First-principles data

orthorhombic CuCdTi4 (Cmmm) | DFT-PBEsol (remark: doubtful: the cell and its end members may not have kept one structure) | energy of mixing ΔE_mix (reference states: Ti2Cu and Ti2Cd, both in space group I4/mmm): 51.63 meV atom⁻¹